DFT results

monoclinic Ga₆As₃P₂Sb [Cm] by GFN1-xTB (tight binding) -> ΔE_mix vs. Cm Ga₆P₅Sb and Cm Ga₆As₅Sb -2.998 meV/atom